Calculated properties

| compound | case | theory | remark | result |
|---|---|---|---|---|
| silicon (100)-(2×1) surface passivated with one OH and one H per dimer, OH groups in a line on one side of the dimer row | reaction O-H* + O-Si(SiCl3)Cl2* → (O)2Si(SiCl3)Cl* + HCl (later ligand exchange; following O-H* + Si2Cl6 → O-Si(SiCl3)Cl2* + HCl; the grafted Si is bonded to one O of the surface; SiCl3 = trichlorosilyl), 1.18 nm² cell | rev-vdW-DF2//r2SCAN+rVV10 | not checked against measurements; may be largely strain | reaction energy (to the separated products) 0.54 eV; reaction energy (to the adsorbed products, before desorption) 0.79 eV |
| low-density a-InGaZnO4 model with ρ = 5.53 g·cm⁻³ | Ga atom (bonded to 4 O; 3.94 Å from the defect) at interstitial H (charge -1; as H on metal; nearest metals Zn at 1.6 Å, Zn at 1.7 Å, Zn at 2.9 Å, Zn at 3.1 Å and In at 3.3 Å) | r2SCAN | such values missed their lab check; a learned potential made the glass; usually not the lowest form at this charge | quadrupole coupling C_Q of ⁷¹Ga 34.0 MHz; field-gradient asymmetry η 0.47 |
| gaseous SMe | name: methanethiyl radical | binary-encounter-Bethe (BEB) theory on Hartree-Fock orbitals with an ωB97M-V threshold | not checked against measurements | total electron-impact ionization cross section at 10 eV 0.0790 Å²; total electron-impact ionization cross section at 12 eV 0.478 Å²; total electron-impact ionization cross section at 15 eV 1.27 Å²; total electron-impact ionization cross section at 20 eV 2.76 Å²; total electron-impact ionization cross section at 30 eV 4.83 Å²; total electron-impact ionization cross section at 50 eV 6.39 Å² |
| *SiI2N(C(CH3)(NCH3))(CH3) dissociation to *Me-amd + *SiI2 on the Ni termination of δ-Ni2Si(100) (unit cell with b < a < c) | Me-amd: N,N'-dimethylacetamidinate | harmonic transition-state theory on RPBE//rev-vdW-DF2 | the barrier may be too low, as DFT didn't follow the whole path | log10 of the forward rate constant in s⁻¹ (200 °C) 11.4; log10 of the forward rate constant in s⁻¹ (300 °C) 11.7; log10 of the forward rate constant in s⁻¹ (400 °C) 11.9 |
| Pt(111) at a terrace loading of 3.7 O/nm² | etch step *PtO + *O → PtO2(g) (the Pt is an adatom, and takes O from the terrace), 1.07 nm² cell | rev-vdW-DF2//r2SCAN+rVV10 | not checked against measurements; a structure isn't fully relaxed; its electronic state is in doubt | desorption energy of the gaseous product (from its lowest adsorbed form found) 2.41 eV |
| bare Cu(111) | ordered monolayer of the thiol C11H25NS (R-SH → RS* + ½ H2, R = 11-aminoundecyl), 5.21 molecules per nm², 2 per cell | BEEF-vdW on rev-vdW-DF2 geometries | not checked against measurements | work function of the uncoated surface 4.99 eV |
| polar orthorhombic (Pca21) Hf0.5Zr0.5O2 with Ba on 3.12% of the cation sites and compensating vacancies on 1.56% of the O sites | (001) film at +1% biaxial strain, one quasi-random Zr16Hf15BaO63 cell, single domain, axis 1 the long one and 3 along the polarization as counted from fluorite | r2SCAN | not checked against measurements | elastic constant C11 283 GPa; elastic constant C22 353 GPa; elastic constant C33 354 GPa; elastic constant C23 110 GPa; elastic constant C13 79 GPa; elastic constant C12 94 GPa |
| amorphous HfO2 with 6.7 F per nm² | reaction F* + BuSH → SBu* + HF (BuSH = butanethiol), 1.19 nm² cell | r2SCAN+rVV10 | this method missed its lab check on barriers; one patch of a glass that a learned potential made; the slab has a lower form | transition-state energy (relative to the separated reactants) -0.03 eV |
| SiHCl3 adsorbed on unsupported graphene | coverage 0.77 per nm², intact | rev-vdW-DF2//r2SCAN+rVV10 | not checked against measurements | adsorption energy (negative if bound) -0.36 eV |
| perovskite SrTiO3 with 2 Sc for Ti and 1 O vacancy in 8 formula units | lowest arrangement found, stress-free, space group P1 | DD-PBE0 on r2SCAN+rVV10 geometries | not checked against measurements | calculated band gap 4.17 eV |
| gaseous Al2(C2H7N2)2(Me)4 in the saturated vapor over solid Al2(C2H7N2)2(Me)4 (C2H7N2 has SMILES CN(C)[NH-]) | molecular crystal, space group P-1, 1 formula unit per primitive cell, hypothetical packing copied from the Ga analogue | rev-vdW-DF2 | this method missed its lab check on differences between like compounds; melting and decomposition are ignored; this method overstates metal-organics' vapor pressures, on average over tenfold; a very soft mode may overstate the entropy and pressure; this functional's sublimation energies depend on the pseudopotentials | mole fraction (at the temperature where the vapor pressure is 1 Torr) 1 |
| Zr(cyclo[CCHCHCHCH])(N(CH3)2)3 adsorbed on Si-terminated ZrSi2(021) (axes c < a < b) | - | rev-vdW-DF2 | some starts fell apart, so it may be short-lived | net Bader charge on the adsorbate -1.15 e; work function change on adsorption (one adsorbate per 1.53 nm²) -1.47 eV; highest harmonic wavenumber of the adsorbate 3142 cm-1 |
| Ni at the (10-11)[1-210] symmetric tilt grain boundary of hcp Ru | most stable site, one solute atom per 0.66 nm² | r2SCAN | - | shortest Ni-Ru distance from the solute 2.51 Å; Bader charge of the Ni solute -0.02 e; Voronoi volume of the Ni solute 12.8 Å³ |
| clean TiN (100) facet | reaction [C4H9O3P]H* + Ru(EtCp)2 → [C4H9O3P]Ru(EtCp)* + EtCpH (Ru(EtCp)2 = bis(ethylcyclopentadienyl)ruthenium) at a full inhibitor layer of butylphosphonic acid (bound by BuPO3H2 → PC4H10O3* + ½ H2; 5.6 per nm²), 1.78 nm² cell, gas at 10 Pa | transition-state theory on r2SCAN+rVV10 | not checked against measurements; from a constrained structure, not a true saddle; its electronic state is in doubt; the final products' energy is unknown; with estimated vibrations | log10 of the net rate per site in s⁻¹, ignoring competing reactions (150 °C) -104.9; log10 of the net rate per site in s⁻¹, ignoring competing reactions (250 °C) -85.0; log10 of the net rate per site in s⁻¹, ignoring competing reactions (350 °C) -71.5 |
| hydroxylated monoclinic ZrO2(-111) surface (4.5 bridging OH/nm²) | surface Zr atom (bonded to 6 O, and to O of the adsorbate; 1.7 Å below the adsorbate-free surface's top heavy atom) beside intact adsorbed MeOH, coverage 0.75 per nm² | PBEsol ΔSCF on r2SCAN+rVV10 geometries | its lab check passed, but had no case like this; a bond of the surface opens; less sure for a transition metal in a compound | core-level Zr 3d5/2 binding-energy shift (relative to the substrate's own line) 0.05 eV |
| isolated neutral Ta–W diatomic system | lowest electronic state found, classical scattering by the repulsive part of the potential, Ta striking W at rest, by laboratory energy | scalar-relativistic r2SCAN | not checked against measurements | nuclear stopping cross section (at 198 eV) 487 eV Å²; nuclear stopping cross section (at 595 eV) 1010 eV Å²; nuclear stopping cross section (at 1984 eV) 2080 eV Å²; nuclear stopping cross section (at 5953 eV) 3730 eV Å² |